Within RPBE against the same structure, delta-TaN (Fm-3m) (compare: structure) is found to have a relative energy ΔE_RPBE with respect to the trial's reported lower-energy structure of 351 meV per atom.